{"formula": "rhombohedral Zr2MoRh3", "sg": "R-3m", "case": "substitutional Nb on the Zr site, -1.5% (0001) biaxial strain ({111} of the parent cubic lattice), 1 out of 8 replaced", "xc": "PET-OMat-S (machine-learned potential)", "substitutional energy [eV]": 0.86}
{"formula": "rhombohedral HfTaSi2", "sg": "R-3m", "xc": "DFT-PBE", "average DOS within approximately ±0.4 eV of the Fermi level [states/eV per atom]": 0.476}
{"formula": "Pb2Si2GeC3", "sg": "Fmm2", "xc": "DFT-PBEsol", "average distance from C to its 4 nearest neighbors [Å]": 2.158}
{"formula": "rhombohedral Sb2Te3", "sg": "R-3m", "case": "substitutional Se on the Te site (3-fold site), 1-in-21 replacement", "xc": "r2SCAN+D3(BJ)", "substitutional energy [eV]": -0.14}